## RuRhAgAl in F-43m, #216
DFT-PBE results
density of states N(E) averaged over approximately E_F ± 0.4 eV: 1.120 states/eV per atom

## Ca2NiH4 in Cmmm, Pb substituting for Ca, 1 in 8
DFT (r2SCAN) results
density of states N(E) averaged over approximately E_F ± 0.4 eV: 0.273 states/eV per atom